At the DD-RSH-CAM level, a Cr interstitial defect (Crᵢ) in α-GeSe (remark: a lower state may be missing; less sure for a partly filled d or f shell; this method missed its lab check) shows a (+/-) level relative to the valence band maximum of 1.16 eV and a (+/-) level's depth below the conduction band minimum of 0.15 eV. According to HISS, Ag replacing Al (Ag_Al) in α-Al₂O₃ (R-3c, rhombohedral) (net magnetization 1 μB (q = +1), 2 μB (q = 0)) (remark: this method missed its lab check) has a (+/0) level relative to the valence band maximum of 1.67 eV and a (+/0) level's depth below the conduction band minimum of 7.78 eV. According to r2SCAN with HSE06 band edges, H on P's site in GaAl3P4 (P-43m) (an ordered alloy) (remark: a charge may not be stable) has a (0/-) level relative to the valence band maximum of 2.12 eV, a (0/-) level's depth below the conduction band minimum of 0.18 eV, a (-/2-) level relative to the valence band maximum of 2.29 eV and a (-/2-) level's depth below the conduction band minimum of 0.02 eV. According to DD-r2SCAN, a Cu–Ge defect pair (Cuᵢ–Ge_Si) in Si (net magnetization 0 μB (q = +1), 1 μB (q = 0)) has a (+/0) level relative to the valence band maximum of 0.97 eV and a (+/0) level's depth below the conduction band minimum of 0.18 eV. At the HSE06 level, a H–Y defect pair (Hᵢ–Y_Hf) in monoclinic HfO₂ (net magnetization 1 μB (q = +1), 0 μB (q = 0)) (remark: the host itself traps this carrier about as well) shows a (+/0) level relative to the valence band maximum of 0.29 eV and a (+/0) level's depth below the conduction band minimum of 5.43 eV. According to r2SCAN+rVV10, free-standing 1T-SnS₂ monolayer with Re at the Sn site (remark: such values missed their lab check) has a (0/-) level relative to the valence band maximum of 1.66 eV, a (0/-) level's depth below the conduction band minimum of 0.30 eV, a charge-state transition energy E(0/-1) on the absolute vacuum scale of -5.46 eV, a (-/2-) level relative to the valence band maximum of 2.45 eV, a (-/2-) level's depth below the conduction band minimum of -0.49 eV and a charge-state transition energy E(-1/-2) on the absolute vacuum scale of -4.67 eV. According to HISS, Rh replacing Ti (Rh_Ti) in rutile (TiO₂) (net magnetization 1 μB (q = 0), 0 μB (q = -1)) (remark: depends on the cell's size; this method missed its lab check) has a (0/-) level relative to the valence band maximum of 1.53 eV and a (0/-) level's depth below the conduction band minimum of 2.62 eV. According to DD-r2SCAN, S on Ge's site next to a vacancy of Ge in diamond-cubic Ge (Fd-3m) (in its lowest form at each charge) (remark: the spin is unsure) has a (0/-) level relative to the valence band maximum of 0.27 eV, a dε(0/-1)/dP, referenced to the VBM of -8 meV/GPa and a pressure coefficient of the (0/-1) transition level relative to the conduction band, as depth below the CBM of 56 meV/GPa. According to dielectric-dependent range-separated hybrid r2SCAN, F on Se's site in free-standing monolayer SnSe (puckered) (remark: such values missed their lab check) has a (+/-) level relative to the valence band maximum of 1.37 eV, a (+/-) level's depth below the conduction band minimum of 0.82 eV and a charge-state transition energy E(+1/-1) on the absolute vacuum scale of -3.72 eV. According to DD-r2SCAN, a vacancy–S defect pair (v_Si–S_C) in 4H-SiC (P6₃mc, hexagonal) (hk configuration, C(h) and Si(k) sites, total magnetic moment 2 μ_B for q = 0 and 1 μ_B for q = -1) (remark: the spin is unsure) has a (0/-) level relative to the valence band maximum of 2.02 eV and a (0/-) level's depth below the conduction band minimum of 1.49 eV. According to DD-RSH-CAM, Sb on Al's site in Ga3AlP4 (P-43m) (an ordered alloy) (remark: a charge may not be stable) has a (0/-) level relative to the valence band maximum of 2.36 eV and a (0/-) level's depth below the conduction band minimum of 0.02 eV. According to DD-RSH-CAM, P replacing O (P_O) in alpha-TeO₂ (P4₁2₁2, tetragonal) (remark: the host's gap may be too wide; this method missed its lab check) has a (3+/+) level relative to the valence band maximum of 2.33 eV, a (3+/+) level's depth below the conduction band minimum of 2.64 eV, a (+/0) level relative to the valence band maximum of 3.93 eV and a (+/0) level's depth below the conduction band minimum of 1.04 eV. At the r2SCAN with HSE06 band edges level, As replacing Zn (As_Zn) in cubic Zn₄SeS₃ (P-43m, cubic) (ordered alloy) (remark: the host's gap may be too narrow) shows a (+/0) level relative to the valence band maximum of 1.84 eV, a (+/0) level's depth below the conduction band minimum of 1.19 eV, a (0/-) level relative to the valence band maximum of 2.46 eV and a (0/-) level's depth below the conduction band minimum of 0.57 eV. At the PBEsol on r2SCAN geometries level, amorphous MgAl₂O₄ with one added Ni atom (averaged over the lowest-energy site in each cell) (remark: not checked against measurements; a learned potential made the glass; inside a band) shows a (0/-) level relative to the valence band maximum of 3.73 eV. At the HISS level, N on O's site in monoclinic ZrO2 (P21/c) (on the O site with 3 Zr neighbours at a mean 2.09 Å, net spin 1 μB at charge +2 and 0 μB at charge +1, in a metastable form at charge +2) (remark: one charge is never the lowest (negative U); this method missed its lab check) shows a (2+/+) level relative to the valence band maximum of 2.25 eV and a (2+/+) level's depth below the conduction band minimum of 3.89 eV. According to r2SCAN, a single Ir interstitial in silicon-rich amorphous SiN:H with 13% H content (averaged over the lowest-energy site in each cell) (remark: not checked against measurements; the glass is a bond-switching model; a charge between them is left out, as it didn't stay on the guest; inside a band) has a (3+/+) level relative to the valence band maximum of -0.12 eV. At the DD-RSH-CAM level, Ge replacing Ga (Ge_Ga) in cubic AlGa₇As₈ (F-43m, cubic) (ordered alloy, Wyckoff position 4a, coordinated by 4 As at an average distance of 2.46 Å) (remark: spin-orbit coupling matters here, and is left out; a less sure level; may be too deep; this method missed its lab check) shows a (+/0) level relative to the valence band maximum of 1.66 eV and a (+/0) level's depth below the conduction band minimum of 0.05 eV. At the HISS level, a Ca–B defect pair (Ca_Ga–B_Ga) in GaN (net magnetization 1 μB (q = 0), 0 μB (q = -1)) (remark: this method missed its lab check) shows a (0/-) level relative to the valence band maximum of 1.53 eV and a (0/-) level's depth below the conduction band minimum of 2.52 eV. At the HSE06 level, a vacancy–Sc defect pair (v_O–Sc_Hf) in ZrHfO₄ (Pc, monoclinic) (on the O sublattice with 2 Hf and 1 Zr neighbours, average bond length 2.11 Å, total magnetization 0 μB for q = +1 and 1 μB for q = 0) shows a (+/0) level relative to the valence band maximum of 4.09 eV and a (+/0) level's depth below the conduction band minimum of 1.53 eV. According to r2SCAN with HSE06 band edges, P replacing O (P_O) in tetragonal rutile SnO₂ (remark: an unsure finite-size correction; the host's gap may be too narrow; this method missed its lab check) has a (7+/5+) level relative to the valence band maximum of 0.78 eV and a (7+/5+) level's depth below the conduction band minimum of 2.07 eV. According to r2SCAN+rVV10 on r2SCAN geometries, an added nickel atom in densified amorphous SiO₂ (averaged over the lowest-energy site in each cell) (remark: not checked against measurements; the glass is a bond-switching model) has a (2+/+) level relative to the valence band maximum of 1.97 eV, a (+/0) level relative to the valence band maximum of 3.67 eV and a (0/-) level relative to the valence band maximum of 4.75 eV. According to r2SCAN with HSE06 band edges + a polaron self-interaction correction, Ag replacing Al (Ag_Al) in monoclinic Al₇BN₈ (Cm, monoclinic) (ordered compound, not a random alloy, Wyckoff site 4b, 4 × N at d_avg = 1.90 Å) (remark: less sure for a partly filled d or f shell; may be too deep; the host's gap may be too narrow) has a (-/2-) level relative to the valence band maximum of 2.60 eV and a (-/2-) level's depth below the conduction band minimum of 2.49 eV. At the HISS level, Os replacing Cd (Os_Cd) in CdTe (net magnetization 1 μB (q = +1), 2 μB (q = 0)) (remark: the spin is unsure; this method missed its lab check) shows a (+/0) level relative to the valence band maximum of 0.89 eV and a (+/0) level's depth below the conduction band minimum of 0.96 eV. According to DD-RSH-CAM, Ag replacing Al (Ag_Al) in tetragonal Al₂SbAs (P-4m2, tetragonal) (ordered alloy) (remark: spin-orbit coupling matters here, and is left out; less sure for a partly filled d or f shell) has a (-/2-) level relative to the valence band maximum of 1.02 eV and a (-/2-) level's depth below the conduction band minimum of 0.41 eV.